zinc silicon nitride (space group R3m)
functional: GGA-PBE
mean atomic volume: 10.8 Å3/atom

ordered Mg0.4Zn0.6O (space group R3m), [0001] axis strained uniaxially by -1%
functional: rigid-ion Morse (force field)
mean atomic volume: 11.8 Å3/atom

niobium tin sulfide (NbSnS4) (space group P-6m2)
functional: LDA
mean atomic volume: 19.4 Å3/atom

barium aluminum zirconium oxide (BaAl2ZrO6) (space group P4/mmm)
functional: WC
mean atomic volume: 10.5 Å3/atom